Simulation summary

InGa3O6 (Cm)
functional: r2SCAN, of the electrons alone, at long wavelengths
birefringence: 0.055
refractive index: 1.970

ordered K$_{0.5}$Li$_{0.5}$LuO$_2$ (P-3m1, trigonal)
functional: HSE06, of the electrons alone, at long wavelengths
birefringence: 0.167
refractive index: 1.776

hafnium pyrophosphate (P2$_1$2$_1$2$_1$, orthorhombic)
functional: r2SCAN, of the electrons alone, at long wavelengths
birefringence: 0.005
refractive index: 1.637

TiTaO$_3$N (P2$_1$2$_1$2$_1$, orthorhombic)
functional: r2SCANh, of the electrons alone, at long wavelengths
birefringence: 0.090
refractive index: 2.674

CsScSnS$_4$ (C2/m, monoclinic)
functional: HSEsol, of the electrons alone, at long wavelengths
birefringence: 0.460
refractive index: 2.187

Ba$_3$Si$_6$O$_6$(CN$_2$)$_3$N$_4$ (P3, trigonal)
functional: PBE0, of the electrons alone, at long wavelengths
birefringence: 0.220
refractive index: 1.715

LiGaTi$_2$O$_6$ (R3, rhombohedral)
functional: r2SCAN, of the electrons alone, at long wavelengths
birefringence: 0.111
refractive index: 2.266

KAs$_8$O$_{12}$(AsF$_6$) (Pmmm, orthorhombic)
functional: HSE06, of the electrons alone, at long wavelengths
birefringence: 0.243
refractive index: 1.557

NaTiOF$_3$ (Ama2, orthorhombic)
functional: r2SCANh, of the electrons alone, at long wavelengths
birefringence: 0.292
refractive index: 1.604

mercurous tungstate (C2/c, monoclinic)
functional: r2SCANh, of the electrons alone, at long wavelengths
birefringence: 0.463
refractive index: 2.300

Ca$_5$Ta$_4$O$_{15}$ (P-3c1, trigonal)
functional: r2SCANh, of the electrons alone, at long wavelengths
birefringence: 0.075
refractive index: 2.015

MgGa(CN2)2(OH) (Cc)
functional: r2SCANh, of the electrons alone, at long wavelengths
birefringence: 0.464
refractive index: 1.837